gaseous CrCp(CO)(NO)⁻, doublet, anion of: carbonyl(cyclopentadienyl)(nitrosyl)chromium / ωB97X-D3(BJ) / Hirshfeld spin population on the carbonyl ligand: -0.20 / Hirshfeld Nα − Nβ on the nitrosyl ligand: -0.89
the reaction C2H4* → CH2CH* + H* on Al-terminated NiAl(100) / harmonic transition-state theory on RPBE//rev-vdW-DF2 / log10 of the forward rate constant in s⁻¹ at 200 °C: -0.7 / log10 of the forward rate constant in s⁻¹ at 300 °C: 1.7 / log10 of the forward rate constant in s⁻¹ at 400 °C: 3.4 / log10 of the site-normalized backward rate constant in s⁻¹ at unit coverages, 300 °C: 2.8 / log10 of the probability of reaction per surface impingement from the gas at 300 °C: -4.1
an O vacancy near the interface of SiO2 on the polar faces of GaN, 1.1 Å into the amorphous SiO2 from interface 2, the N face, (000-1), of GaN against SiO2, total charge 0, reaction: Si-Si + H2O → Si-OH + H-Si / r²SCAN + transition-state theory with a kT/h prefactor (remark: one path at one site in one model; an end point may not be fully relaxed; not checked against measurements) / log₁₀ of the forward reaction rate (s⁻¹) including zero-point energy at 125 °C: -10.4 / log₁₀ of the forward reaction rate (s⁻¹) including zero-point energy at 400 °C: -0.6
Nb(110) (clean surface), ordered monolayer of the carboxylic acid C7H6O2 (R-COOH → RCOO* + ½ H2, R = phenyl), 4.34 molecules per square nanometre, with 2 in the computational cell / r²SCAN+rVV10 on rev-vdW-DF2 geometries (remark: this kind of calculation missed its lab check; such changes were mostly too negative; a carboxylate has bent over, and binds through its carbon too) / work function shift ΔΦ on coating: -1.31 eV
zinc-blende Si0.5Ge0.5, substitutional Tc impurity at the Si site (Tc_{Si}), an ordered alloy, charge 0, spin 1/2, about D2d symmetry, nucleus: Ge with 3 Si at 2.40 to 2.41 Å and 1 Tc at 2.42 Å, 2.42 Å from the atom with the most spin, mean of 4 alike / PBEsol on HSE06 geometries (remark: another electronic state than HSE06's; not a gapped ground state in this method; the isotropic part lacks core polarization) / ⁷³Ge isotropic HF parameter a: 4.58 MHz / ⁷³Ge anisotropic hf coupling A_aniso (A∥ = A_iso + 2A_aniso): 0.29 MHz
amorphous 1:1:2 indium-gallium-zinc oxide, O atom (bonded to 1 In, 1 Ga and 2 Zn; 3.06 Å from the defect) at interstitial H (charge -1; as a hydroxyl; nearest metals Ga at 2.3 Å, Zn at 2.4 Å, In at 3.0 Å, Ga at 3.1 Å and In at 3.1 Å) / DFT (r2SCAN) (remark: not checked against measurements; a learned potential made the glass; it may ionize in a larger cell; metals trap two of the electrons, and in HSE06 such forms are almost never as stable as charge +1; without the cell's charged background, about 0.2 eV higher per unit of positive charge; with the core hole its sign may differ) / initial-state contribution to the O 1s binding energy shift from the average over O atoms in the defect-free film: 0.03 eV / initial-state oxygen 1s core-electron binding energy minus that of the same atom without the defect: -0.22 eV
corundum (Al2O3), substitutional C impurity at the O site (C_{O}), M_tot = 0 μ_B at q = +6, M_tot = 1 μ_B at q = +5, metastable state at q = +5 / hybrid DFT (HSE06) (remark: it has rearranged away from the named sites; one charge is never the lowest (negative U); the same atoms are lower as another defect; an unsure charge correction; such energies were too low in their lab check) / vertical photoluminescence energy for electron capture at charge +6: 3.63 eV / E_abs for electron photoemission to the conduction band from q = +5 (vertical): 7.29 eV / vertical photoluminescence energy for hole capture at charge +5: 0.82 eV / vertical photoionization energy for hole emission from charge state +6: 4.49 eV
amorphous Ga-Zn mixed oxide with a molar Ga-to-Zn ratio of 1:1, O atom (neighbours Ga at 1.83 Å (which has 4 O), Ga at 1.86 Å (4 O), Zn at 2.03 Å (4 O)), defect-free quenched configuration #6 / r²SCAN ΔSCF (remark: not checked against measurements; a learned potential made the glass) / ΔBE(O 1s) relative to the O mean in the defect-free film: -0.07 eV